Simulation summary

H<sub>i</sub>-F<sub>O</sub> in theta-aluminum(III) oxide (charge -1, spin 1/2, on the O site with 3 Al at a mean 1.83 Å, about C1 symmetry, nucleus: O with 3 Al at 1.76 to 1.79 Å, 1.76 Å from the atom with the most spin) was studied in r2SCAN on HSE06 geometries (remark: this charge is never the stable one), where its ¹⁷O NQCC equals 2.77 MHz and its N↑ − N↓ in the atom's Voronoi cell equals 0.079 electrons. Within HSE06 hybrid DFT, a missing Si atom complexed with a vanadium-for-Si substitution in 4H-carborundum (4H polytype, charge -1, spin 1, on the hexagonal site of Si and the quasi-cubic site of Si, about Cs symmetry, nucleus: C with 3 Si at 1.84 Å, with the most spin) is found to have a smallest-magnitude principal component of the carbon-13 HFC tensor of 40.2 MHz, a middle principal component of the carbon-13 HFC tensor (ordered by magnitude) of 40.6 MHz, an A(¹³C) principal value (largest in magnitude) of 119 MHz and a core polarisation term of the ¹³C isotropic HFCC of -30.0 MHz.